Simulation summary

MnCo4InGa2 in Pmmm | PBEsol | longitudinal acoustic velocity (polycrystalline average) 5.438 km s⁻¹ | transverse wave speed c_T in a polycrystalline solid 2.687 km s⁻¹ | Debye temperature from elastic wave velocities 390.3 K